First-principles data

Formula, System, Theory, Remark, Result
AlCpCl adsorbed on Al-terminated RuAl(100), -, rev-vdW-DF2, -, "q_Bader(ads) 0.17 e; ΔWF on adsorption, 1.07 nm² per adsorbate 0.01 eV; maximum harmonic vibrational wavenumber of the adsorbate 3139 cm^-1"
amorphous In-Zn oxide (In:Zn = 5:1), "In atom (bonded to 6 O; 3.50 Å from the defect) at interstitial H (charge -1; as H on metal; nearest metals Zn at 1.6 Å, In at 1.9 Å, In at 2.9 Å, Zn at 3.1 Å and In at 3.5 Å)", HSE06 on r2SCAN geometries, "such values missed their lab check, which had only other elements; a learned potential made the glass; usually not the lowest form at this charge", ¹¹⁵In NQCC (C_Q) 267 MHz